| compound | symmetry | system | theory | remark | result |
|---|---|---|---|---|---|
| LaRuSn | P4/nmm, tetragonal | - | MS0 | - | density of states within about 0.2 eV of the Fermi level 0.919 states/eV per atom |
| Y3NiIn5 | P-62m, hexagonal | - | WC | - | density of states within about 0.2 eV of the Fermi level 0.356 states/eV per atom |
| LaGdNi4Ga2 | P-6m2, hexagonal | - | r2SCAN | - | density of states within about 0.2 eV of the Fermi level 0.591 states/eV per atom; spin polarisation near the Fermi level 2.55 %; largest spin moment on one atom 6.831 μB |
| Mo3Co2NiSi3 | P3m1, trigonal | uniaxial strain ε = +2% along [1-100] | r2SCAN | - | density of states within about 0.2 eV of the Fermi level 0.513 states/eV per atom; energy relative to the unstrained cell 1.487 meV/atom; uniaxial stress, positive in tension 1.910 GPa |
| Hf3S2Se2Te2 | P3m1, trigonal | - | LDA | - | density of states within about 0.2 eV of the Fermi level 0.238 states/eV per atom |
| Rh5Pt4 | I4/mmm, tetragonal | uniaxial strain ε = -0.75% along [110] | PBEsol | - | density of states within about 0.2 eV of the Fermi level 1.699 states/eV per atom; energy relative to the unstrained cell 0.712 meV/atom; uniaxial stress, positive in tension -2.066 GPa |
| Zr8Nb | I4/mmm, tetragonal | - | r2SCAN | - | density of states within about 0.2 eV of the Fermi level 1.577 states/eV per atom |
| In3BN2Sb2 | Pm, monoclinic | - | LDA | - | density of states within about 0.2 eV of the Fermi level 0.174 states/eV per atom |
| Co5Ga3 | Cmmm, orthorhombic | - | BLYP | - | density of states within about 0.2 eV of the Fermi level 1.079 states/eV per atom; spin polarisation near the Fermi level -41.35 %; largest spin moment on one atom 1.649 μB |
| PtNi2Cu2Al5 | P4mm, tetragonal | - | MS1 | - | density of states within about 0.2 eV of the Fermi level 0.306 states/eV per atom |
| Ca2Au4GaGe3 | P-4m2, tetragonal | pressure: 4 GPa | r2SCAN | doubtful: the average over energy may be far from the value at the Fermi level itself, and can even change the other way | density of states within about 0.2 eV of the Fermi level 0.372 states/eV per atom |
| U3Os2NiAl3 | P-62m, hexagonal | - | vdW-DF-cx+SOC | - | density of states within about 0.2 eV of the Fermi level 1.824 states/eV per atom; largest spin moment on one atom 1.054 μB; largest orbital moment on one atom, in size 1.394 μB |
| Lu4NO3 | Pm-3m, cubic | with the lattice vectors of Sc4NO3 | r²SCAN+rVV10 | - | density of states within about 0.2 eV of the Fermi level 0.230 states/eV per atom |
| CoRh4 | I4/m, tetragonal | - | SCAN | - | density of states within about 0.2 eV of the Fermi level 1.226 states/eV per atom; spin polarisation near the Fermi level -4.08 %; largest spin moment on one atom 2.226 μB |
| Sc4Sb2AsP | P-3m1 | - | r2SCAN | - | density of states within about 0.2 eV of the Fermi level 0.209 states/eV per atom; shear modulus (Hill average) 51.41 GPa; Young's modulus (Hill average) 127.8 GPa; elastic constant C11 133.1 GPa; elastic constant C12 47.55 GPa; elastic constant C13 60.17 GPa |
| SiC | P-4m2, tetragonal | under biaxial strain of -0.5% in the (001) plane | N12 | - | density of states within about 0.2 eV of the Fermi level 0.183 states/eV per atom; energy relative to the unstrained cell 0.658 meV/atom; mean in-plane stress, positive in tension -1.881 GPa |
| FeCoPdNi | P2/m, monoclinic | - | PBEsol | - | density of states within about 0.2 eV of the Fermi level 0.915 states/eV per atom; mean Fermi velocity 3.240 10⁵ m/s; spin polarisation near the Fermi level -67.97 %; largest spin moment on one atom 2.860 μB |
| NiAgPd2In2 | P3m1, trigonal | - | HISS | - | density of states within about 0.2 eV of the Fermi level 0.301 states/eV per atom |
| BaAg2As2 | I4/mmm, tetragonal | ε = +1.6% along [001], all other strain components zero | optB88-vdW | - | density of states within about 0.2 eV of the Fermi level 0.410 states/eV per atom; energy relative to the unstrained cell 1.500 meV/atom; uniaxial stress, positive in tension 1.283 GPa |
| LiTiPt2 | P4/mmm, tetragonal | - | PBEsol | - | density of states within about 0.2 eV of the Fermi level 0.560 states/eV per atom; mean Fermi velocity 4.149 10⁵ m/s |
| Sc4CdCu2Zn | R-3m | - | WC | - | density of states within about 0.2 eV of the Fermi level 0.898 states/eV per atom |
| LaAgPb2Al | I-4m2, tetragonal | with the lattice vectors of LaAgGa2Al | PBEsol | - | density of states within about 0.2 eV of the Fermi level 0.413 states/eV per atom |
| In2AsSb2P5 | I-4m2, tetragonal | with the lattice vectors of In2AsAl2P5 | HSE06 | - | density of states within about 0.2 eV of the Fermi level 0.394 states/eV per atom |
| Sc2Pd3Ag | P4mm | +2% biaxial strain in the (001) plane | HLE17 | - | density of states within about 0.2 eV of the Fermi level 0.596 states/eV per atom |